Simulation summary

[HSE06] BeZnTe2, (010) thin film, thickness ≈ 8 Å, indexed as {11-20} in the underlying hexagonal cell, S substituted for the outermost Te: calculated electronic band gap = 3.26 eV
[r²SCAN+D3(BJ)] InGa2TeSe2 (space group P3m1), S substituting for Te (site 2 of 2), 1 in 8: cell parameter a = 3.933 Å, c-axis lattice parameter = 24.89 Å, mean distance between the dopant and its 3 nearest neighbours = 2.376 Å, per-atom volume change ΔV/V0 = -1.183 %
[r2SCAN] GdCu2In, (110) thin film, ~9 Å thick, outermost Gd replaced by Hf: average DOS within approximately ±0.2 eV of the Fermi level = 0.558 states/eV per atom, spin polarisation in the vicinity of the Fermi level = 1.38 %, highest spin moment of any atom = 7.130 μB
[r2SCAN] Zn2Hg2S3Se (space group Pm): average electron effective mass = 0.09 m_0
[r2SCAN] Hf3Zr2N4 (space group C2/m): average DOS within approximately ±0.2 eV of the Fermi level = 0.353 states/eV per atom
[PET-OMAD-S (machine-learned potential)] ZrRhCuIn (space group F-43m): lowest zone-center optical phonon frequency (negative if imaginary) = 99.83 cm^-1
[AM05] NiAuIn4 (space group P4/mmm), (101) surface, film thickness 14.6 Å: average DOS within approximately ±0.2 eV of the Fermi level = 0.447 states/eV per atom
[r2SCAN] Pt3Al (space group I4/mcm): cell parameter a = 5.479 Å, c-axis lattice parameter = 7.874 Å, mass density = 17.21 g/cm3, average nearest-neighbor distance = 2.601 Å, Al–neighbour distance averaged over the 12 closest atoms = 2.760 Å [lab value: Pt3Al (phase not stated): density 17.453 g/cm³ (X-ray)]
[r2SCAN] CaF2 (space group Fm-3m), (311) surface, film thickness 21.2 Å: ionization potential (IP) = 7.66 eV [lab value: CaF2 (Fm-3m): ionisation energy 11.96 eV (printed as work function, Fermi energy plus half the gap)]
[PBEsol] RbKAuSb (space group P21/m), point defect V(K)×, 32-atom supercell, elemental reference states (remark: doubtful): E_form = 1.51 eV
[vdW-DF2] Nb3Mo13 (space group Pm-3m), point defect V(Mo)× (site 1 of 4), molybdenum-rich, 32 atoms/cell (remark: doubtful: it includes the strain energy of another functional's geometry): E_form = 2.51 eV
[LDA] V3W (space group Cmcm): average DOS within approximately ±0.2 eV of the Fermi level = 1.314 states/eV per atom
[r2SCAN] VCo4Al5 (space group P4/mmm), (110) surface, film thickness 4.0 Å: average DOS within approximately ±0.2 eV of the Fermi level = 0.819 states/eV per atom
[HSE06] alpha-Cu3V2O8 (space group P-1), Sn substituting for V, 1 in 4 (remark: doubtful: it includes the strain energy of another functional's geometry): substitution energy E_sub = 6.07 eV
[PET-OMat-S (machine-learned potential)] FeCo3Ge (space group Cmcm), (001) surface, film thickness 5.9 Å: E_surf = 1.77 J m-2
[LDA] Al7P2As5 (space group Cm), neutral Al vacancy (site 5 of 7), 42-atom cell, from the pure elements (remark: doubtful: it includes the strain energy of another functional's geometry): E_form = 4.84 eV
[PBEsol] Ti2WSi2 (space group P4/mbm): average DOS within approximately ±0.4 eV of the Fermi level = 0.466 states/eV per atom, Voigt–Reuss–Hill shear modulus = 126.2 GPa, Hill Young's modulus EH = 310.8 GPa, elastic stiffness coefficient c11 = 387.3 GPa, elastic stiffness coefficient c13 = 117.9 GPa, elastic stiffness coefficient c33 = 252.1 GPa
[BLYP] GaAl5N4P2 (space group Cm), point defect Al(P)× (site 2 of 2), supercell of 24 atoms: calculated energy of the lowest unoccupied state relative to the highest occupied state = 0.000 eV
[HSE06] BaRuIrGe2 (space group I-4m2), point defect V(Ge)×, 25-atom supercell, elemental reference states (remark: doubtful: it includes the strain energy of another functional's geometry): E_form = 4.21 eV
[LDA] Ta4Pt (space group I4/m): average DOS within approximately ±0.2 eV of the Fermi level = 0.765 states/eV per atom
[MS-B86bl] Pd3Au2Al (space group C2/m), point defect V(Al)×, supercell of 36 atoms: average DOS within approximately ±0.4 eV of the Fermi level = 0.350 states/eV per atom
[rVV10] ZrPt4S5Se5 (space group Cm), 2D slab, 1-layer slab: energy of cleavage = 0.44 J m-2
[MS1] Ba6NiAu (space group P-31c), (10-10) surface, 13.3 Å film: average DOS within approximately ±0.2 eV of the Fermi level = 0.874 states/eV per atom
[SOGGA] BaCo2Si2 (space group I4/mmm), point defect Ni(Si), 1-in-10 replacement (remark: doubtful: this method may have relaxed the cell to another structure than the given one): substitution energy E_sub = 2.74 eV
[LDA (VWN)] CdHgTe2 (space group P21/c): calculated min. direct gap = 0.517 eV
[PBEsol] NiAuSn2 (space group Pmmn): lowest zone-center optical phonon frequency (negative if imaginary) = 42.34 cm^-1
[PBEsol+DMFT] HfZr3VN5 (space group I4mm), point defect v(N)× (next to 4 V and 2 Zr), supercell of 50 atoms (remark: not the ground state): maximum long-time d-shell magnetic moment in the paramagnetic phase = 2.344 μB, highest instantaneous on-site magnetic moment of the d electrons = 2.646 μB
[HSE06] K2CdTiO4 (space group I-4), Hf substituting for Ti, 1 in 4: calculated max. energy gap near EF = 4.385 eV, calculated energy of the lowest unoccupied state relative to the highest occupied state = 4.385 eV
[r2SCAN] Ni5Ru3 (space group Amm2): average volume per atom = 11.7 Å³ per atom
[HSE06] IrPd2Zn5 (space group I4/mmm), (100) surface, film thickness 5.8 Å (remark: doubtful): average DOS within approximately ±0.2 eV of the Fermi level = 0.277 states/eV per atom
[r²SCAN-L] rock-salt HfC (space group Fm-3m): average DOS within approximately ±0.4 eV of the Fermi level = 0.129 states/eV per atom
[r²SCAN+SOC] La5YIn6 (space group C2/m), neutral La vacancy (site 1 of 3), 24-atom cell, from the pure elements (remark: doubtful: it includes the strain energy of another functional's geometry): E_form = 2.00 eV